Task: estimate the DFT-HSE06 result for Lu8O8H5F3 [R3m, No. 160].
Answer: formation energy from the elements -2.94 eV atom⁻¹

Task: estimate the DFT-r2SCAN result for Sc4RuCu2Ga [R-3m, No. 166].
Answer: density of states N(E) averaged over approximately E_F ± 0.4 eV 0.555 states/eV per atom

Task: estimate the DFT-HSE06 result for W2Ti3V3Si8 [Pmm2, No. 25].
Answer: density of states N(E) averaged over approximately E_F ± 0.4 eV 0.368 states/eV per atom

Q: What does PET-OMat-S (machine-learned potential) give for a neutral missing In atom (v_In) (site 2 of 3) in In3GaP4 [I212121, No. 24] (32-atom supercell, referenced to the pure elements)?
A: The defect formation energy is 3.95 eV.

Q: What does DFT-PBEsol give for a (110) surface slab of Fe2PtAu (~8 Å thick, outermost Au replaced by Ag)?
A: The electron work function is 4.80 eV.

Task: estimate the HISS result for the (11-20) surface of Nb2WMoC4 [P3m1] (7.4 Å film) (remark: doubtful: it includes the strain energy of another functional's geometry).
Answer: surface formation energy 3.24 J/m²

Task: estimate the MS1 result for a neutral Mo vacancy (site 4 of 7) in Ti3Mo13 [Amm2] (32-atom cell).
Answer: density of states N(E) averaged over approximately E_F ± 0.4 eV 0.748 states/eV per atom

Q: What does HSEsol give for the (010) surface of Ir2MnTe6 [C2/m] (7.9 Å film)?
A: The largest local magnetic moment (spin contribution) is 4.388 μ_B.

Task: estimate the DFT-r2SCAN result for PdNiF6 [R-3, No. 148].
Answer: V/N 11.6 Å^3/atom

Q: What does DFT-r2SCAN give for a 2D sheet of Zr3Se4Te2?
A: The ionization energy is 5.29 eV.

Q: What does DFT-r2SCAN give for a neutral missing N atom (v_N) in Ba4Zn4N [I4/mmm, No. 139] (calculated in a cell of 36 atoms)?
A: The density of states N(E) averaged over approximately E_F ± 0.4 eV is 0.730 states/eV per atom.

Q: What does DFT-HSE06 give for In2TeMoO8 [Cmmm, No. 65]?
A: The electron effective mass m* is 0.63 m_0.

Task: estimate the HLE17 result for neutral antisite Mn on the Cr sublattice (Mn_Cr) in CrMn2Ga [Fm-3m, No. 225] (calculated in a cell of 32 atoms) (remark: doubtful: the run may have ended in a false, metastable or unconverged electronic or spin state).
Answer: density of states N(E) averaged over approximately E_F ± 0.4 eV 0.840 states/eV per atom, DOS spin polarization near E_F -44.83 %, total magnetic moment per cell 30.51 μ_B and largest local magnetic moment (spin contribution) 3.511 μ_B

Task: estimate the MS1 result for Na3Sr3Sb2Bi [P-62m, No. 189] (remark: doubtful: it includes the strain energy of another functional's geometry).
Answer: formation energy from the elements -0.84 eV atom⁻¹

Task: estimate the optB86b-vdW result for F replacing N (F_N) (next to 3 Mo and 3 Ru) in TiMo2RuN4 [P-3m1, No. 164] (on 1 of 16 sublattice sites).
Answer: density of states N(E) averaged over approximately E_F ± 0.4 eV 0.549 states/eV per atom

Q: What does DFT-r2SCAN give for Mn replacing Ge (Mn_Ge) in spinel Ni2GeO4 (on 1 of 8 sublattice sites)?
A: The total magnetic moment per cell is 35 μ_B.

Q: What does r2SCAN+D3(BJ) give for a 2D sheet of NbWSSe3 [Pmn21, No. 31] (2L) (remark: doubtful)?
A: The electron work function is 5.67 eV.

Q: What does optPBE-vdW give for ScInCrF6 [C2]?
A: The largest local magnetic moment (spin contribution) is 3.669 μ_B.

Q: What does DFT-PBEsol give for a NbPtPd4(100) slab [Cmmm, No. 65] (d_slab = 7.8 Å)?
A: The surface formation energy is 2.21 J/m².

Task: estimate the DFT-HSE06 result for Zn substituting for In in Au5InGe [P4/mmm] (1 in 4) (remark: doubtful: it includes the strain energy of another functional's geometry).
Answer: energy of substitution 0.08 eV

Q: What does DFT-PBEsol give for GaAlN2 [Cm, No. 8]?
A: The V/N is 10.9 Å^3/atom.

Q: What does DFT-PBEsol give for the (010) surface of HfNb2MoC4 [C2/m] (4.7 Å film)?
A: The surface formation energy is 3.36 J/m².

Q: What does BLYP give for PdPt5B4 [C2, No. 5] (remark: doubtful: it includes the strain energy of another functional's geometry)?
A: The formation energy from the elements is -0.14 eV atom⁻¹.

Task: estimate the DFT-r2SCAN result for the (100) surface of CaMnRuGe2 [I-4m2] (8.0 Å film).
Answer: electron work function 4.01 eV

Q: What does MACE-MPA-0 (machine-learned potential) give for the (100) surface of Ti8Ir2Ga [C2/m] (11.3 Å film)?
A: The surface formation energy is 2.21 J/m².

Q: What does MACE-MPA-0 (machine-learned potential) give for BaCaZn4O6 [C2/m, No. 12]?
A: The Debye characteristic temperature from elastic data is 429.6 K.

Task: estimate the DFT-PBEsol result for a neutral missing Si atom (v_Si) in Hf4SiC2 [P21/m, No. 11] (28-atom supercell, referenced to the pure elements).
Answer: defect formation energy 2.86 eV

Q: What does DFT-PBEsol give for a (010) surface slab of BaIr2Sn2 (around 12 Å in thickness, indices relative to the ordered structure's axes, outermost Sn exchanged for Si)?
A: The density of states N(E) averaged over approximately E_F ± 0.2 eV is 0.449 states/eV per atom.

Q: What does r2SCAN+SOC give for MgAu2Sn [Fm-3m, No. 225]?
A: The density of states N(E) averaged over approximately E_F ± 0.2 eV is 0.274 states/eV per atom and the average v_F is 10.99 10⁵ m/s.

Q: What does DFT-r2SCAN give for neutral antisite S on the Te sublattice (S_Te) (site 1 of 4) in MgHg4STe4 [Imm2, No. 44] (50-atom supercell, referenced to the pure elements)?
A: The defect formation energy is 0.07 eV.

Task: estimate the DD-PBE0 result for Pb5SnS4Se2 [Pm].
Answer: calculated widest DOS gap near the Fermi level E_F 0.532 eV and calculated energy gap between occupied and unoccupied states 0.532 eV

Q: What does r2SCAN+SOC give for Al substituting for Pb (next to 6 Te) in Pb7S2Te5 [P-1] (1 in 14) (remark: doubtful: it includes the strain energy of another functional's geometry)?
A: The energy of substitution is 0.47 eV.